First-principles data

LiAgPdO2 (space group Imm2) by PBE → harmonic mean of the directional hole effective masses 0.790 m_e
trigonal Cs2Ta2Se3S3 (space group P3m1), 1/1 SL by r2SCAN → harmonic mean of the directional hole effective masses 0.938 m_e
tetragonal perovskite PbTiO3 by LDA+U → harmonic mean of the directional hole effective masses 0.582 m_e
tetragonal AlGaP2 (space group P-4m2), 1/1 SL by PBEsol → harmonic mean of the directional hole effective masses 0.269 m_e
GaBiSb2Se6 (space group P1), 2 + 2 superlattice by PBE → harmonic mean of the directional hole effective masses 0.653 m_e
LaYAl2O6 (space group R32), 1 + 1 superlattice by PBEsol (remark: doubtful) → harmonic mean of the directional hole effective masses 0.982 m_e
tetragonal BaFCl (space group P4/nmm) by PBEsol → harmonic mean of the directional hole effective masses 1.409 m_e
monoclinic W4S4Se3Te (space group Pm) by GFN1-xTB (tight binding) (remark: doubtful: it relaxed to a cell whose proportions differ from the given one's by over 8%) → harmonic mean of the directional hole effective masses 1.487 m_e, shear modulus (VRH average) 47.25 GPa, E_VRH 114.8 GPa, highest Γ-point phonon frequency of the simulation cell 425.3 cm⁻¹, VRH Poisson's ratio 0.215